Zr3S4Te2 [P3m1]
functional: LDA
remark: without LO-TO splitting
maximum zone-center phonon frequency (no LO-TO splitting): 334 cm⁻¹